DFT results

| compound | space group | functional | heat of formation [eV per atom] |
|---|---|---|---|
| Mo2TiSi2C5 | P3m1 | DFT (LDA) | 0.12 |